Simulation summary

surface reaction N2H4(ads) → 2 NH2(ads) on Mo(110) with PF3 preadsorbed at a coverage of 3.6 nm⁻², in-plane cell area 1.12 nm² | harmonic transition-state theory on optB88-vdW//rev-vdW-DF2 (remark: the same calculation in rev-vdW-DF2 missed its lab check on clean surfaces' barriers) | log10(k1/s⁻¹), forward step, T = 200 °C: 10.7 | log10(k1/s⁻¹), forward step, T = 300 °C: 11.2 | log10(k1/s⁻¹), forward step, T = 400 °C: 11.5 | log10(k_rev/s⁻¹) at 300 °C, per site at unit coverages: -10.8
cubic Ag [Fm-3m, No. 225], freestanding 1.19-nm-thick (111)-oriented thin film, 5 atomic layers thick, top surface covered by an ordered chlorine overlayer at 6.9 atoms nm⁻², T = 300 K, current ∥ [10-1], from atomic-sphere projections | r2SCAN (remark: the adsorbed atoms are so close that they probably repel and overlap) | fraction of the ballistic conductance carried by the adsorbed Cl atoms: 9.1 % | fraction of the ballistic conductance carried by layer 1 from the top: 14.1 % | fraction of the ballistic conductance carried by layer 2 from the top: 18.6 % | fraction of the ballistic conductance carried by layer 3 from the top: 19.9 % | fraction of the ballistic conductance carried by layer 4 from the top: 19.4 % | fraction of the ballistic conductance carried by layer 5 from the top: 18.9 %
monoclinic HfO2 with a fluorinated (001) face carrying bridging fluorine at an areal density of 7.6 nm⁻², F atom (bonded to Si; one of 2 alike) of intact adsorbed SiF4, adsorbed at a surface density of 0.95 × 10¹⁴ per cm² | PBEsol ΔSCF on r2SCAN+rVV10 geometries (remark: not checked against measurements; one of several forms of this termination; the surface is metastable, as it has a lower form; at best metastable, as a reacted form is lower) | F 1s core-level shift (CLS) from the line of F bound to Si in gas-phase SiF4: -2.43 eV
amorphous In-Ga mixed oxide with a molar In-to-Ga ratio of 1:5, O atom (bonded to 1 In and 2 Ga; 3.38 Å from the defect) at an O vacancy holding two H (charge +2; as one H on metal and a hydroxyl; the missing O was bonded to 1 In and 2 Ga; nearest metals Ga at 1.8 Å, Ga at 1.9 Å, In at 2.3 Å, Ga at 3.1 Å and Ga at 3.3 Å) | HSE06 on r2SCAN geometries (remark: such values missed their lab check; a learned potential made the glass) | oxygen-17 quadrupolar coupling C_Q: 6.10 MHz